Formula & Functional & Valence band step from KF to LiBr [eV] & Conduction band step from KF to LiBr [eV] \\
\hline
Fm-3m LiBr(100) on Fm-3m KF(100) & r2SCAN+rVV10 with HSE06 band edges & 2.02 & -0.247 \\